InGaZnO₄ (amorphous, 6.9 surface OH per nm²), surface Ga atom (bonded to 3 O, and to O of the adsorbate; 1.1 Å below the adsorbate-free surface's top heavy atom) beside the adsorbed product of the step O-AlMe(OiPr)* + H2O → O-Al(OH)(OiPr)* + CH4 (earlier: AlMe2(OiPr) monomer binds at O-H and loses Me as CH4), coverage 0.86 per nm² by PBEsol ΔSCF on r²SCAN+rVV10 geometries (remark: its lab check passed, but had no case like this; one small patch, and a learned potential made the glass; the surface is metastable, as it has a lower form; the product may have lower forms) → Ga 2p3/2 BE shift from the substrate signal 0.80 eV
bare (110) face of GaAs, surface Ga atom (bonded to 3 As, and to N of the adsorbate; 0.1 Å below the adsorbate-free surface's top heavy atom; one of 2 alike) beside the adsorbed product of the step Hf(NMe2)4 → Hf(NMe2)3* + NMe2*, coverage 0.74 per nm² by PBEsol ΔSCF on r²SCAN+rVV10 geometries (remark: its lab check passed, but had no case like this; the product may have lower forms) → Ga 2p3/2 BE shift from the substrate signal -0.21 eV